| compound | space group | case | functional | remark | result |
|---|---|---|---|---|---|
| rhombohedral AsSbSnZn | R3m | (112̄0) slab, 8.5 Å slab | BLYP | doubtful: it includes the strain energy of another functional's geometry | E_surf 0.27 J/m² |
| Ni3Sn4 | C2/m | (110) surface, 7.8 Å film | DFT-PBEsol | - | density of states N(E) averaged over approximately E_F ± 0.2 eV 0.675 states/eV per atom |
| Ta4C5 | I4/m | (001) surface, 8.8 Å film | DFT-PBE | - | mean nearest-neighbour distance 2.127 Å; separation of the film's two opposite outermost atomic planes 7.009 Å; separation of the closest pair of atoms 2.057 Å |
| GaAl2Sb3 | P3m1 | (11-20) surface, 4.4 Å film | PBE+D3 | - | VBM depth below vacuum 5.03 eV |